Calculated properties

- CaPbTe2 (P4/mmm): HSE06 hybrid DFT calculated smallest direct gap 1.43 eV
- SrNdAlO₄ (I4mm, tetragonal): HSE06 hybrid DFT (remark: 4f levels left out) calculated smallest direct gap 5.00 eV
- NaCuTe (P4/nmm, tetragonal): HSE06 hybrid DFT calculated smallest direct gap 1.68 eV
- Ga₄SnO₈ (C2/m, monoclinic): HSE06 hybrid DFT calculated smallest direct gap 4.09 eV
- Ti8O13 (R-3): r2SCANh calculated smallest direct gap 0.79 eV, density ρ 4.11 g/cc, ΔE vs. competing phases 61 meV/atom
- orthorhombic CaTiO3 (Pnma): HSE06 hybrid DFT calculated smallest direct gap 3.94 eV; vs observed: smallest direct gap = 3.5 eV (orthorhombic perovskite, Gamma-Gamma, approximate)
- Ca₂AsI (R3̄m, rhombohedral): HSE06 hybrid DFT calculated smallest direct gap 2.57 eV, calculated energy gap including spin-orbit interaction 2.09 eV
- BeCdSn2P4 (I-4): r2SCANh calculated smallest direct gap 1.71 eV, calculated energy gap including spin-orbit interaction 1.65 eV, density ρ 4.47 g/cc, ΔE vs. competing phases 29 meV/atom